Formula  Symmetry  Case  Functional  Remark  Result
InGaZnO4  P2/m  Zn on Ga's site, Ga and Zn ordered in rows, charge +1, spin 1, about Cs symmetry, nucleus: Ga with 5 O at 1.85 to 2.15 Å, 1.93 Å from the atom with the most spin, mean of 2 alike  HSE06 hybrid DFT  the isotropic part lacks core polarization  Fermi contact term for ⁶⁹Ga -33.5 MHz; b(⁶⁹Ga) (axial hf term, A∥ = a + 2b) 0.48 MHz
methylated amorphous SiO2 as a model for SiOCH, with 2.8 Si–CH3 nm⁻² and 1.4 OH nm⁻²  -  1-hexene adsorbed, surface cell area 1.45 nm², p = 10 Pa  transition-state theory on optB88-vdW//r²SCAN+rVV10  not checked against measurements; one patch of a glass that a learned potential made; the slab may have a lower form  log10 of the fractional coverage of physisorbed or chemisorbed intact molecules in equilibrium with the gas at 250 °C, not counting reactions -5.5